{"formula": "B1 magnesium oxide", "case": "lithium at the magnesium position complexed with lithium at the magnesium position (LiMg–LiMg), charge -1, spin 1/2, about C2v symmetry, nucleus: Mg with 6 O at 2.07 to 2.13 Å, 2.13 Å from the atom with the most spin, mean of 2 alike", "xc": "PBEsol on HSE06 geometries", "remark": "HSE06, which gave the structure, may spread the hole too far; the isotropic part lacks core polarization", "isotropic HFCC of magnesium-25 [MHz]": 1.78, "²⁵Mg axial hyperfine parameter b (A∥ = a + 2b) [MHz]": -0.12}